When trigonal Zn3Hg3S5Se in No. 156 is calculated with r2SCAN, the conduction-band effective mass is 0.09 m_e.
When cubic PtCoGe in No. 216 is calculated with HSE06 (remark: doubtful: a missing or small moment may come from starting with too little spin, or none), the volume per atom is 15 Å³ per atom.
We ran LDA on orthorhombic ordered Mg1.5Zn0.5OS in No. 25 and found that its volume per atom is 13 Å³ per atom.
When orthorhombic TaLuN2O in No. 26 is calculated with HISS+SOC, the calculated energy gap is 3.1 eV.